DFT results

Crystal; Space group; experiment; Functional; Room-temperature resistivity [μΩ-cm]
HfZr4O; C2/c; -; DFT-r2SCAN; 97
Nb2S; P4/nmm; -; DFT-r2SCAN; 65
orthorhombic NiZr3C; #63; -; DFT-r2SCAN; 46
tetragonal Sc5CS4; #87; -; DFT-r2SCAN; 24
tetragonal Ti5ON4; #87; -; DFT-r2SCAN; 29
hexagonal rhodium monoboride (RhB); #194; -; DFT-PBEsol; 7
rhombohedral zirconium monoboride (ZrB); #166; ZrB (fcc, Fm-3m): resistivity = 30 μΩ cm; DFT-PBEsol; 16
rhombohedral Y4N3; #166; -; DFT-PBEsol; 23
Ho3Cd8; R-3m; -; DFT-r2SCAN; 35
trigonal AgRu5Sc6; #164; -; DFT-r2SCAN; 8
orthorhombic Hf2O; #58; -; DFT-r2SCAN; 26
NiAs-type scandium monotelluride; -; -; DFT-PBEsol; 45
cubic Zr4BN3; #221; -; DFT-r2SCAN; 23
orthorhombic Cu3PdLa2; #69; -; DFT-r2SCAN; 36
LaRh6Si4; P-6m2; -; DFT-PBEsol; 22
orthorhombic VTi3C4; #65; -; DFT-r2SCAN; 25